gaseous PH2(vinyl), name: vinylphosphine by ωB97M-V without VV10//ωB97X-D3(BJ) => μ_tot 1.01 D
zinc–tin neutral-atom pair in isolation, lowest electronic state found, positive when Sn carries the partial positive charge by scalar-relativistic r2SCAN => dipole at 2.2 Å internuclear separation -1.35 D, dipole at 2.4 Å internuclear separation -1.48 D
gaseous AsBr2 by PBE0-D3(BJ) => molecular dipole 1.23 D, HOMO energy, E_HOMO -6.53 eV, theoretical HOMO–LUMO gap 3.12 eV, E_ZPVE 4.2 kJ/mol, absolute entropy at 298 K (standard state) 323 J/(mol K), strongest infrared absorption peak, harmonic wavenumber 298 cm^-1
manganese–krypton neutral-atom pair in isolation, lowest electronic state found, positive when Kr carries the partial positive charge by scalar-relativistic r2SCAN => dipole at 1.2 Å internuclear separation -0.78 D, dipole at 1.3 Å internuclear separation -0.83 D, dipole at 1.4 Å internuclear separation -0.69 D, dipole at 1.5 Å internuclear separation -0.46 D, dipole at 1.6 Å internuclear separation 3.74 D, dipole at 1.8 Å internuclear separation 3.79 D
gaseous RhOCl(CO) by ωB97X-D3(BJ) => μ_tot 1.87 D
gaseous Ge(GeH3)Cl3 by PBE0-D3(BJ) => molecular dipole 3.13 D, HOMO energy, E_HOMO -8.60 eV, theoretical HOMO–LUMO gap 6.77 eV, E_ZPVE 73.0 kJ/mol, absolute entropy at 298 K (standard state) 399 J/(mol K), strongest infrared absorption peak, harmonic wavenumber 766 cm^-1
gaseous MoHCl3 by ωB97X-D3(BJ) => μ_tot 0.32 D
gaseous Fe(CO)4(OH2) by PBE0-D3(BJ) => molecular dipole 4.31 D, HOMO energy, E_HOMO -6.48 eV, theoretical HOMO–LUMO gap 4.34 eV, E_ZPVE 157.0 kJ/mol, absolute entropy at 298 K (standard state) 448 J/(mol K), strongest infrared absorption peak, harmonic wavenumber 2062 cm^-1
an isolated pair of neutral Xe and La atoms, lowest electronic state found, positive if the La end is positive by scalar-relativistic r2SCAN => dipole at 0.35 Å internuclear separation -2.19 D, dipole at 0.4 Å internuclear separation -1.75 D, dipole at 0.45 Å internuclear separation -2.32 D, dipole at 0.5 Å internuclear separation 0.44 D, dipole at 0.6 Å internuclear separation 0.54 D, dipole at 0.7 Å internuclear separation -0.56 D
gaseous GaMeBr2, name: dibromo(methyl)gallium by ωB97M-V without VV10//ωB97X-D3(BJ) => μ_tot 2.56 D
gaseous Mo(Me-amd)2, name: bis(N,N'-dimethylacetamidinato)molybdenum by ωB97M-V without VV10//ωB97X-D3(BJ) => μ_tot 0.00 D
gaseous Al(OH) by PBE0-D3(BJ) => molecular dipole 1.00 D, HOMO energy, E_HOMO -6.63 eV, theoretical HOMO–LUMO gap 5.72 eV, E_ZPVE 29.6 kJ/mol, absolute entropy at 298 K (standard state) 235 J/(mol K), strongest infrared absorption peak, harmonic wavenumber 835 cm^-1